When an isolated zirconium adatom at a B step on Zr(0001) is calculated with DFT (PBEsol), the nearest-neighbour distance to Zr at the foot of the step is 2.73 Å and the absolute Hirshfeld spin magnetic moment at the base of the step is 0.00 Bohr magnetons.